First-principles data

- LuPdAl (10-10) surface [P-62m], 12.4 Å thick film: r2SCAN surface energy 1.68 J m-2
- Ag2GaAl6 [C2/m], (100) surface, 12.7 Å film: r2SCAN surface energy 1.03 J m-2
- RhPdNiAl (110) surface [F-43m], 8.4 Å thick film: HSE06 (remark: doubtful: it includes the strain energy of another functional's geometry) surface energy 1.24 J m-2
- LaYRuCu (110) surface [F-43m], 4.9 Å thick film: HSE06 (remark: doubtful: it includes the strain energy of another functional's geometry) surface energy 0.76 J m-2
- IrRhIn2 (110) surface [Fm-3m], 6.8 Å thick film: r²SCAN+SOC surface energy 1.25 J m-2
- RbAlSbH (11-20) surface [R3m], 13.1 Å thick film: MACE-MPA-0 (machine-learned potential) surface energy 0.37 J m-2
- SrAuSbTe3 [P21/m], (010) surface, 6.6 Å film: PBEsol surface energy 0.42 J m-2
- Zr2NbBi (110) surface [P4/mmm], 7.8 Å thick film: HSE03 (remark: doubtful: it includes the strain energy of another functional's geometry) surface energy 1.38 J m-2
- rhombohedral Ni3Se2 [R32], (0001) surface, 4.7 Å film: LDA (remark: doubtful: it includes the strain energy of another functional's geometry) surface energy 1.63 J m-2
- Nb2V2C3 (110) surface [C2/m], 8.7 Å thick film: r2SCAN surface energy 3.18 J m-2
- InAlN2 [Pna21], (010) surface, 6.6 Å film: HSE06 surface energy 1.86 J m-2
- Mg2Pd3Sn (10-10) surface [P-3m1], 3.9 Å thick film: r2SCAN surface energy 1.22 J m-2
- Zr3C2O (010) surface [C2/m], 14.7 Å thick film: HISS (remark: doubtful: it includes the strain energy of another functional's geometry) surface energy 2.50 J m-2
- BaCrO4 [I41/amd], (110) surface, 11.1 Å film: HSE06 surface energy 0.33 J m-2
- Mg3Zn2Sn (110) surface [P4/mmm], 4.7 Å thick film: r2SCAN surface energy 0.62 J m-2
- Zr2NbAg [P4/mmm], (110) surface, 9.6 Å film: PBEsol surface energy 1.80 J m-2
- C14 Nb2Ni3Si (10-10) surface, 12.5 Å thick film: r2SCAN surface energy 2.61 J m-2
- YNbSi [I4/mmm], (100) surface, 7.9 Å film: PET-MAD-S 1.6 (machine-learned potential) surface energy 1.81 J m-2
- NbW4Mo5 (101) surface [P4/mmm], 9.3 Å thick film: r2SCAN surface energy 3.72 J m-2
- GaAlAs2 (100) surface [Imm2], 9.3 Å thick film: PET-OMAD-S (machine-learned potential) surface energy 0.50 J m-2
- Zr2PdH2 [I4/mmm], (100) surface, 9.5 Å film: HSE06 (remark: doubtful: it includes the strain energy of another functional's geometry) surface energy 1.79 J m-2
- Ag5Sn (100) surface [Cmmm], 8.4 Å thick film: LDA (VWN) (remark: doubtful: it includes the strain energy of another functional's geometry) surface energy 1.10 J m-2
- LaPtAs (110) surface [I41md], 8.9 Å thick film: LDA (remark: doubtful: it includes the strain energy of another functional's geometry) surface energy 1.14 J m-2
- Hf2FeCu (110) surface [P4/mmm], 6.6 Å thick film: PET-OMat-S (machine-learned potential) surface energy 1.62 J m-2
- Ag5In4 (010) surface [P-1], 9.1 Å thick film: r²SCAN+D3(BJ) surface energy 0.96 J m-2
- CdHg2SeTe2 (100) surface [Imm2], 11.3 Å thick film: vdW-DF3-opt1 (remark: doubtful: it includes the strain energy of another functional's geometry) surface energy 0.30 J m-2
- Cu2Al [P-3m1], (10-10) surface, 14.2 Å film: HISS (remark: doubtful: it includes the strain energy of another functional's geometry) surface energy 1.81 J m-2
- RhGa4 (110) surface [P-421c], 10.5 Å thick film: SevenNet-0 (machine-learned potential) (remark: doubtful: the cells may differ in a second way, such as a distortion that only some of them made, so their differences needn't come from the stated change) surface energy 0.57 J m-2
- hcp elemental tin (11-20) surface, 6.7 Å thick film: PBEsol surface energy 0.35 J m-2 [experimental value: Sn (I41/amd): mean surface energy 0.673 J/m² (at melting point, in vacuum, zero creep)]
- Hf2RuZn (110) surface [P4/mmm], 13.6 Å thick film: PBEsol surface energy 1.96 J m-2
- potassium hexafluoroarsenate(V) (KAsF6) [C2/m], (010)-oriented surface, 15.4 Å thick film: HSE06 surface energy 0.06 J m-2
- Y2AgSe [Cmcm], (110) surface, 7.8 Å film: HSEsol (remark: doubtful: it includes the strain energy of another functional's geometry) surface energy 1.25 J m-2